{"formula": "NaBaSrO6I", "sg": "R3", "xc": "r2SCAN", "incompressibility [GPa]": 49}
{"formula": "plattnerite (plumbic oxide)", "case": "+0.75% uniaxial strain along [100]", "xc": "LDA", "remark": "doubtful: the cells may differ in a second way, such as a distortion that only some of them made, so their differences needn't come from the stated change", "E_strain [meV per atom]": -0.886, "uniaxial stress (+ tensile, − compressive) [GPa]": 0.314}